Computed values

1. amorphous In2O3, In atom (bonded to 5 O; 2.76 Å from the defect) at interstitial H (charge -1; as H on metal; nearest metals In at 1.8 Å, In at 1.9 Å, In at 2.8 Å, In at 2.9 Å and In at 3.5 Å): LAK on r2SCAN geometries (remark: such values missed their lab check, which had only other elements; a learned potential made the glass; usually not the lowest form at this charge) ¹¹⁵In C_Q -279 MHz
2. amorphous InGaZnO4, In atom (bonded to 5 O; to 6 O without the defect; 1.96 Å from the defect) at an O vacancy (charge 0; the missing O was bonded to 3 In and 1 Ga; nearest metals Ga at 1.8 Å, In at 2.0 Å, In at 2.3 Å, In at 2.6 Å and Ga at 3.6 Å): DFT (r2SCAN) (remark: such values missed their lab check, which had only other elements; a learned potential made the glass; it may ionize in a larger cell) ¹¹⁵In C_Q 95 MHz, asymmetry parameter η of the electric field gradient tensor 0.88
3. amorphous In-Ga-Zn oxide (In:Ga:Zn = 4:2:3), In atom (bonded to 5 O; 2.59 Å from the defect) at interstitial H (charge +1; as a hydroxyl; nearest metals Zn at 2.4 Å, In at 2.5 Å, Zn at 2.5 Å, In at 2.6 Å and In at 2.6 Å): HSE06 on r2SCAN geometries (remark: such values missed their lab check, which had only other elements; a learned potential made the glass; the sign means little, as η is near 1) ¹¹⁵In C_Q -208 MHz
4. amorphous indium-gallium oxide (3:1 In:Ga), In atom (bonded to 6 O at 2.09 to 2.39 Å) (the higher in coupling of 2 such), defect-free, melt-quenched sample 2: LAK on r2SCAN geometries (remark: such values missed their lab check, which had only other elements; a learned potential made the glass) ¹¹⁵In C_Q 163 MHz
5. amorphous indium gallium zinc oxide with an atomic ratio of In:Ga:Zn = 10:1:1, In atom (bonded to 6 O; 3.59 Å from the defect) at interstitial H (charge -1; as H on metal; nearest metals In at 1.9 Å, In at 2.2 Å, In at 2.5 Å, In at 3.4 Å and In at 3.6 Å): LAK on r2SCAN geometries (remark: such values missed their lab check, which had only other elements; a learned potential made the glass; usually not the lowest form at this charge; includes a lasting rearrangement of the glass; the sign means little, as η is near 1) ¹¹⁵In C_Q -56 MHz
6. amorphous indium gallium zinc oxide with an atomic ratio of In:Ga:Zn = 2:1:2, In atom (bonded to 6 O; 3.56 Å from the defect) at interstitial H (charge -1; as H on metal; nearest metals Ga at 1.6 Å, Ga at 2.1 Å, Zn at 2.9 Å, Ga at 3.2 Å and Ga at 3.2 Å): LAK on r2SCAN geometries (remark: such values missed their lab check, which had only other elements; a learned potential made the glass; usually not the lowest form at this charge; the sign means little, as η is near 1) ¹¹⁵In C_Q 199 MHz
7. amorphous indium gallium zinc oxide with an atomic ratio of In:Ga:Zn = 2:1:1, In atom (bonded to 6 O at 2.08 to 2.56 Å), defect-free, melt-quenched sample 4: HSE06 on r2SCAN geometries (remark: such values missed their lab check, which had only other elements; a learned potential made the glass) ¹¹⁵In C_Q -201 MHz
8. amorphous indium gallium zinc oxide with an atomic ratio of In:Ga:Zn = 4:1:1, In atom (bonded to 5 O; to 6 O without the defect; 2.42 Å from the defect) at an O vacancy (charge +2; the missing O was bonded to 3 In and 1 Zn; nearest metals In at 2.3 Å, In at 2.4 Å, In at 2.4 Å, Zn at 2.7 Å and Ga at 3.6 Å): LAK on r2SCAN geometries (remark: such values missed their lab check, which had only other elements; a learned potential made the glass; includes a lasting rearrangement of the glass) ¹¹⁵In C_Q 256 MHz